First-principles data

amorphous Al2O3 with 7.2 OH per nm², reaction [C2H5O]* + Mo(PhEt)2 → [C2H5O]Mo(PhEt)* + PhEt (Mo(PhEt)2 = bis(ethylbenzene)molybdenum) at a full inhibitor layer of ethanol (bound by EtOH + OH* → C2H5O* + H2O; 5.4 per nm²), less one molecule per cell,, 1.11 nm² cell by rev-vdW-DF2//r²SCAN+rVV10 (remark: not checked against measurements; from a constrained structure, not a true saddle; one patch of a glass that a learned potential made; the slab has a lower form; the top may be a constrained point on the way into the layer) => TS energy relative to separated reactants 2.35 eV
amorphous InGaZnO4, In atom (bonded to 6 O; 3.89 Å from the defect) at an O vacancy holding two H (charge 0; as two H on metals; the missing O was bonded to 1 In and 2 Ga; nearest metals Ga at 2.0 Å, Ga at 2.0 Å, In at 2.4 Å, Zn at 2.9 Å and Zn at 3.0 Å) by HSE06 on r²SCAN geometries (remark: such values missed their lab check, which had only other elements; a learned potential made the glass) => ¹¹⁵In nuclear quadrupole coupling constant (C_Q) -151 MHz
the bcc Mo(110) / 44.3 O atoms per nm² / bcc W(110) junction, listed from the bottom up, strained by up to 0.3%, close-packed rows parallel by LDA + Landauer transport (remark: the same calculation in r2SCAN missed its lab check on sharp joins of pure metals; an idealized interface; its magnetic state is unsure; a lower structure may exist) => RA product 6.13 fΩ m², mean electron reflectivity seen from the lower Mo 88.3 %, average probability that an electron coming from the upper W is reflected 84.7 %, G/A (Landauer) 0.1412 ×10¹⁵ S/m²
antipolar o-HfO₂ (100) film (Pbca, freestanding, 6 cation layers thick), indexed on a 10.0 × 5.2 × 5.0 Å cell, with 2 × (O added as a peroxide) on each face per 26 Å² cell by one-shot HSE06 on r²SCAN+rVV10 orbitals and geometries (remark: not checked against measurements; the k-mesh can miss a band edge) => electron affinity from the bulk band edge for the surface with the higher vacuum level 4.29 eV, bulk-referenced electron affinity (lower-vacuum-level side) 2.97 eV